Simulation summary

Hg3STe2 (Imm2), (010)-oriented surface, 20.1-Å-thick slab by HSE06 hybrid DFT -> calculated band gap 0.51 eV